Computed values

We ran r2SCAN on Si in place of Sc at the Al3Sc(111) / TaN(0001) (WC-type, Ta-terminated) coincidence interface (ground-state solute site, one solute per 0.87 nm² of interface, lattice-matched at 1:4 surface cells with a 0° twist, TaN strained by -1.6% and -1.6%) (remark: an idealized interface, with no sites tried inside the TaN) and found that its minimum Si-Ta distance from the solute is 2.70 Å, its minimum Si-Al distance from the solute is 2.83 Å, its minimum Si-N distance from the solute is 3.58 Å and its silicon solute atomic volume from Voronoi analysis is 16.2 Å^3.